PET-OMat-S (machine-learned potential) gives Ta3NbN4O4 (P1, triclinic) an excess enthalpy over a mechanical mixture of P21/c TaNO and P21/c NbNO of 0.394 meV/atom. PET-OMat-S (machine-learned potential) predicts that TaNb3N4O4 (P1, triclinic) has an excess enthalpy over a mechanical mixture of P21/c TaNO and P21/c NbNO of 0.474 meV/atom.